DFT results

| Crystal | Symmetry | Case | Method | Ionisation energy [eV] |
|---|---|---|---|---|
| Ca$_2$GeSe$_3$ | P-3m1 | (0001) surface plane | r²SCAN+rVV10 | 5.28 |
| orthorhombic perovskite CaTiO$_3$ | - | (001) surface plane | r2SCAN | 6.40 |
| MoO | P4$_2$/mmc | (101) surface plane | r²SCAN+U | 4.32 |
| InTeSe | P2$_1$/c | (100) surface plane | r²SCAN+rVV10 | 5.53 |
| Ga$_3$OCl$_5$ | P-1 | (101) surface plane | r²SCAN+rVV10 | 7.36 |
| KNb3O8 | Cmcm | (010) surface | r²SCAN+rVV10 | 5.97 |
| Rb$_2$HfO$_3$ | Cmc2$_1$ | (100) surface plane | r2SCAN | 3.77 |
| NaLiInBi | P4/nmm | (101) surface | r2SCAN | 3.56 |
| RbGe | P-43n | (100) surface plane | r²SCAN+rVV10 | 2.53 |
| Ba$_2$Si$_3$O$_6$(TeO$_3$)$_2$ | P2$_1$3 | (100) surface plane | r2SCAN | 6.11 |
| delafossite AgCoO2 | R-3m | (01-12) surface, no spin | r²SCAN+U | 5.17 |
| Sn$_5$TeS$_4$ | Pnma | (100) surface plane | r2SCAN | 4.75 |
| Mg$_3$W$_2$Mo$_3$N$_{10}$ | R3m | (11-20) surface plane | r2SCAN | 3.70 |